single oxygen vacancy with 2 extra H near the amorphous SiO2/amorphous InGaZnO4 heterointerface (model 2), 0.5 Å into the amorphous SiO2 from interface 2 by r2SCAN (remark: one site in one model; shallow levels aren't counted; the passivant doesn't stay bonded at the defect; includes a wider rearrangement of the stack) => stable charge with the Fermi level at the VBM of amorphous InGaZnO4 4 e, stable charge with the Fermi level at the CBM of amorphous InGaZnO4 2 e